Computed values

Compound  Space group  Theory  Result
MnNbO4  I41md  HSE  theoretical band gap 2.57 eV
Au2 Ca1 Sr1  #225  GGA-PBEsol  density 8.78 g/cm³; states at Fermi level 0.65 per eV per atom